{"compound": "Hf2Ge", "space_group": "I4/mcm, #140", "system": "substitutional Sb on the Ge site (Sb_Ge), 1 in 8", "method": "DFT (r2SCAN)", "N(E) within ~0.4 eV of E_F [states/eV per atom]": 0.371}
{"compound": "L12 TiCo3", "space_group": "Pm-3m, #221", "system": "substitutional W on the Ti site (W_Ti), 1 in 8", "method": "DFT (LDA)", "N(E) within ~0.4 eV of E_F [states/eV per atom]": 1.329, "maximum atom-resolved spin moment [Bohr magnetons]": 0.000}
{"compound": "TaWV2S8", "space_group": "P-6m2, #187", "system": "substitutional Cl on the S site (Cl_S) (site 4 of 4), 1 in 24", "method": "rVV10", "N(E) within ~0.4 eV of E_F [states/eV per atom]": 0.509, "spin polarization ratio near the Fermi energy [%]": -20.94, "total spin moment per cell [Bohr magnetons]": 4.929, "maximum atom-resolved spin moment [Bohr magnetons]": 0.735}
{"compound": "W2Ir9Pd", "space_group": "P4/mmm, #123", "system": "neutral Ir-on-W antisite defect (Ir_W), 48-atom cell", "method": "DFT (r2SCAN)", "N(E) within ~0.4 eV of E_F [states/eV per atom]": 0.681}
{"compound": "Ti2WCu", "space_group": "P4/mmm, #123", "system": "neutral Ti monovacancy (V_Ti), 32-atom cell", "method": "BEEF-vdW", "N(E) within ~0.4 eV of E_F [states/eV per atom]": 1.019}
{"compound": "Ru3CuAl4", "space_group": "Pmmm", "system": "Pb substituting for Al (next to 6 Al and 8 Ru), 1 in 16", "method": "HSEsol", "N(E) within ~0.4 eV of E_F [states/eV per atom]": 0.175}
{"compound": "MoAl12", "space_group": "Im-3", "system": "Ni substituting for Al, 4.17% Ni", "method": "DFT-PBEsol", "N(E) within ~0.4 eV of E_F [states/eV per atom]": 0.464}
{"compound": "Zr4RuOs3Fe4Sn4", "space_group": "P-43m", "method": "AM05", "N(E) within ~0.4 eV of E_F [states/eV per atom]": 0.388}